Calculated properties

Q: What does RPBE ΔSCF on r²SCAN+rVV10 geometries give for a surface Ti atom (bonded to 9 Ti, and to Cl of the adsorbate; 0.1 Å below the adsorbate-free surface's top heavy atom; one of 4 alike) beside reacted HfCl4 (split into Cl2Hf (on Ti) and 2 × Cl (on Ti)) on bare Ti(0001) (coverage 0.84 per nm²) (remark: its lab check passed, but had no case like this; other products may be lower)?
A: The BE(Ti 2p3/2) relative to the Fermi edge with single-line experimental calibration is 453.73 eV and the Ti 2p3/2 chemical shift referenced to the substrate's own Ti 2p3/2 line is -0.01 eV.

Q: What does optB88-vdW//rev-vdW-DF2 give for the dissociation step *AlH(CH3)Cl → *AlHCl + *CH3 on the (110) facet of RuAl terminated by both Al and Ru (remark: the same calculation in rev-vdW-DF2 missed its lab check; only an estimate, as no saddle converged)?
A: The forward activation barrier from the adsorbed reactant is 0.28 eV and the transition-state energy relative to the gas-phase reactant is -2.54 eV.

Task: estimate the B2GP-PLYP-D3(BJ)//ωB97X-D3(BJ) result for the gas-phase dissociative ionization e⁻ + PtMe2(PMe3) → PtMe2 + PMe3⁺ + 2 e⁻ (remark: not checked against measurements).
Answer: thermochemical onset at 0 K 9.56 eV

Task: estimate the r²SCAN result for a substitutional Te impurity at the O site in alpha-aluminum oxide (R-3c) (spin-polarized, total moment 1 μB at charge state +5 and 0 μB at charge state +4, not the lowest-energy structure but a metastable one at charge state +4) (remark: it has rearranged away from the named sites; an unsure charge correction).
Answer: total mass-weighted distortion ΔQ (+5/+4) 2.39 amu^½ Å and ΔR_max between charge states +5 and +4 0.16 angstrom

Q: What does rev-vdW-DF2 give for the transition state for diffusion of N into the Si/Ti-terminated Ti5Si3(0001) surface (the most weakly bound atom of an adsorbed layer of 10.4 N atoms/nm² (5 per cell), with the others left on the surface, between its most stable site on the surface and that up to 2.15 Å deep) (remark: the highest saddle may be that of a move along the surface)?
A: The height h of N above the top atoms of the bare surface is 1.19 angstrom, the r(N–nearest Si) is 1.66 angstrom, the r(N–nearest Ti) is 1.86 angstrom, the distance from N to its nearest N neighbor in the adlayer is 2.63 angstrom and the q_Bader(N) is -1.71 e.

Q: What does rev-vdW-DF2 give for the band of the Ge-Si stretch of SiH3 bonded to Ge (one mode per cell) at the reacting site after the step SiH3Cl(g) → SiH3* + Cl* (at the two atoms of one dimer (bare Ge and bare Ge)) on otherwise H-covered Si(001)-2×1 (2.4 nm² cell) (remark: not checked against measurements; the product may have lower forms)?
A: The IR intensity per cell with the field normal to the surface is 0.2 km/mol.

Q: What does rev-vdW-DF2 give for O2 on unpassivated, bare Re(0001) (intact molecule, surface coverage 0.95 nm^-2) (remark: the same calculation in r2SCAN+rVV10 missed its lab check; at best metastable, as a reacted form is lower in r2SCAN+rVV10)?
A: The electronic adsorption energy ΔE_ads, exothermic negative is -1.19 eV.

Task: estimate the PBEsol on r²SCAN geometries result for dissolved Nb in TiSi2 (Cmcm) (rich limits set by the pure elements or spontaneous vacancies, ignoring other compounds) (remark: not checked against measurements).
Answer: activation energy for interstitial diffusion at equilibrium under Ti-rich conditions, referenced to the most stable site 6.19 eV and activation energy for interstitial diffusion at equilibrium under Si-rich conditions, referenced to the most stable site 7.99 eV

Task: estimate the r²SCAN+rVV10 result for a polar orthorhombic Hf0.5Zr0.5O2(111) thin film (space group Pca2_1) with platinum (111) top and bottom electrodes shorted together (6 cation planes thick, ordered alloy, fcc Pt strained to fit the film, abrupt single-domain model, polarization counted from cubic fluorite, polarized from bottom to top, with one O vacancy just under cation plane 6 from the bottom (by its place in the cubic fluorite), on a site that is fourfold in the bulk, one per 45 Å², neutral cell) (remark: not checked against measurements; an electrode reconstructed; includes a slide or shear of the stack; includes the electrode's rearranging).
Answer: vacancy creation energy referred to O2 at 0 K, with no correction 5.15 eV

Q: What does HSE06-D3(BJ)//r²SCAN+rVV10 give for a neutral S atom on Si's site in clean Si(001)-2×1, strained by −1.5% in its plane (2.29 nm² cell) (remark: r2SCAN+rVV10 missed its lab check; includes a rearrangement of the surface; its electronic state is in doubt; may include the trapping of the dopant's carrier)?
A: The segregation energy to the 4th atomic layer from the 9th, under a dimer row (negative = energetically favored) is -1.53 eV.

Task: estimate the r²SCAN result for the 12 non-hydroxyl O atoms (those within 4 Å of the defect) at interstitial H (charge +1; as a hydroxyl; nearest metals Ga at 2.5 Å, Zn at 2.5 Å, Zn at 2.8 Å, Ga at 3.0 Å and Zn at 3.3 Å) in gallium zinc oxide (amorphous, 1 Ga per 2 Zn) (remark: not checked against measurements; a learned potential made the glass; includes a lasting rearrangement of the glass; without the cell's charged background, about 0.2 eV higher per unit of positive charge).
Answer: mean initial-state chemical shift in O 1s binding energy with respect to the same sites in the defect-free host 0.11 eV

Q: What does PBE0-D3(BJ)/SMD//B3LYP-D4 with 12 explicit outer waters give for the proton dissociation step [Bi(C2HO4)(H2O)6]^2+ <=> [Bi(C2O4)(H2O)6]^+ + H^+ in water (ligand, in any protonation state: oxalate) (remark: the same calculation in ωB97M-V/SMD missed its lab check; the method's mean absolute error on like measurements is 2.2 log units)?
A: The acid dissociation exponent at 25 °C is -4.5.